Simulation summary

| crystal | symmetry | system | functional | remark | result |
|---|---|---|---|---|---|
| GaP | F-43m | Si on P's site at the Ga core of the Lomer edge dislocation, Burgers vector 1/2⟨110⟩, line along ⟨110⟩, glide plane (001), core structure: 5/7 ring, one defect per 15.4 Å of line | r2SCAN | not checked against measurements; includes the potential of a charged line, which depends on the cell; the crystal between the cell's cores is strongly sheared | core-site defect level (+1/0) above bulk Ev 0.41 eV; core-site defect level (0/-1) above bulk Ev 0.41 eV |
| gas-phase ligand exchange Ru(Me-amd)2(CO)2 + SiH(CH3)3 → RuH(Me-amd)(CO)2 + Si(CH3)3(N(C(CH3)(NCH3))(CH3)) | - | Me-amd: N,N'-dimethylacetamidinate | ωB97M-V//ωB97X-D3(BJ) (ωB97X-V for some structures) | not checked against measurements | H(products) − H(reactants) at 298 K 7.4 kJ/mol; reaction Gibbs free energy (T = 100 °C, p = 1 bar) -0.2 kJ/mol; reaction Gibbs free energy (T = 200 °C, p = 1 bar) -2.7 kJ/mol; reaction Gibbs free energy (T = 300 °C, p = 1 bar) -5.4 kJ/mol; reaction Gibbs free energy (T = 400 °C, p = 1 bar) -8.2 kJ/mol |